Within r²SCAN, Ag₃PoF₇ (Cm) is found to have an average Bader volume of Ag of 19.1 Å³, an average Bader volume of Po of 14.5 Å³ and an average Bader volume of F of 13.9 Å³.

Within r²SCAN, Nb₃NiC (Cmcm) is found to have a reflectance at a wavelength of 450 nm of 48 %, a reflectance at a wavelength of 550 nm of 52 %, a reflectance at a wavelength of 633 nm of 59 % and a reflectance at a wavelength of 650 nm of 60 %.